{"compound": "Sr2SnGeTe4(001) surface", "space_group": "No. 10", "system": "outermost layer half a plane of SnGe, subsurface 2 Te, from the bulk band edges", "method": "r²SCAN+rVV10", "E_vac − E_CBM [eV]": 3.3}